DFT (r2SCAN) predicts that rhombohedral Ge1 Mo1 O2 (space group R-3m) has a lowest Γ-point phonon frequency excluding acoustic modes (imaginary reported as negative) of 81.41 cm^-1. MACE-MPA-0 (machine-learned potential) gives CsKNaAs (space group P-3m1) a lowest Γ-point phonon frequency excluding acoustic modes (imaginary reported as negative) of 30.00 cm^-1. DFT (r2SCAN) predicts that orthorhombic Au2 In1 Sn1 Sr1 (space group Imm2) has a lowest Γ-point phonon frequency excluding acoustic modes (imaginary reported as negative) of 22.19 cm^-1. DFT (PBEsol) predicts that rhombohedral Ca1 F6 Si1 (space group R-3) has a lowest Γ-point phonon frequency excluding acoustic modes (imaginary reported as negative) of 54.87 cm^-1, an average high-frequency dielectric constant of 1.904, a n_∞ (orientational average) of 1.380 and an optical birefringence (extraordinary minus ordinary) of 0.002. MACE-MPA-0 (machine-learned potential) gives cubic Nb1 V1 W2 (space group Fm-3m) a lowest Γ-point phonon frequency excluding acoustic modes (imaginary reported as negative) of 152.0 cm^-1. PET-OMat-S (machine-learned potential) predicts that delta-AuSn (space group P63/mmc) (+1.2% biaxial strain in the (0001) plane) has a lowest Γ-point phonon frequency excluding acoustic modes (imaginary reported as negative) of 39.25 cm^-1. rev-vdW-DF2 predicts that tetragonal Rh1 W4 (space group I4/m) has a lowest Γ-point phonon frequency excluding acoustic modes (imaginary reported as negative) of 108.1 cm^-1. DFT (PBEsol) predicts that In2GaAlN4 (space group P3m1) has a lowest Γ-point phonon frequency excluding acoustic modes (imaginary reported as negative) of 66.27 cm^-1. DFT (PBEsol) gives tetragonal La2 P1 (space group I41/amd) a lowest Γ-point phonon frequency excluding acoustic modes (imaginary reported as negative) of 62.37 cm^-1, a phonon-limited in-plane resistivity ρ_ab at room temperature of 53.20 micro-ohm cm, a phonon contribution to the c-axis resistivity at room temperature of 67.45 micro-ohm cm, an electron-phonon coupling strength λ of 0.539 and an average distance an electron travels between collisions at room temperature of 3.014 nm. hybrid DFT (HSE06) predicts that tetragonal Nb2 Si1 (space group I4/mcm) has a lowest Γ-point phonon frequency excluding acoustic modes (imaginary reported as negative) of 139.2 cm^-1. hybrid DFT (HSE06) gives tetragonal Se4 Sn1 Zn3 (space group I-42m) a lowest Γ-point phonon frequency excluding acoustic modes (imaginary reported as negative) of 43.38 cm^-1. DFT (PBEsol) gives CdHgZn2S4 (space group Amm2) a lowest Γ-point phonon frequency excluding acoustic modes (imaginary reported as negative) of 30.16 cm^-1. DFT (PBEsol) predicts that La2Au3Si (space group Pmm2) has a lowest Γ-point phonon frequency excluding acoustic modes (imaginary reported as negative) of 52.31 cm^-1. MACE-MPA-0 (machine-learned potential) predicts that hexagonal Ca4 O9 Ta2 (space group P63/m) has a lowest Γ-point phonon frequency excluding acoustic modes (imaginary reported as negative) of -81.75 cm^-1. DFT (PBEsol) predicts that tetragonal Al6 Cu1 Pt1 (space group P4/mmm) has a lowest Γ-point phonon frequency excluding acoustic modes (imaginary reported as negative) of 65.70 cm^-1. MACE-MPA-0 (machine-learned potential) predicts that orthorhombic Cu1 S4 V2 (space group Imm2) (at 20 GPa) has a lowest Γ-point phonon frequency excluding acoustic modes (imaginary reported as negative) of 50.23 cm^-1.